DFT results

crystal & symmetry & case & method & computed direct gap Eg,dir [eV] \\
\hline
hexagonal RbZnAs & P63/mmc & in the unit cell of KZnAs & r²SCANh & 1.527 \\
2H delafossite AgAlO2 & - & +2.25% uniaxial deformation along [1-100] & DFT-PBEsol & 2.585 \\
half-Heusler ZrCoBi & - & - & hybrid DFT (HSE06) & 2.348 \\
orthorhombic InTaO4 & Cmmm & - & hybrid DFT (HSE06) & 4.144 \\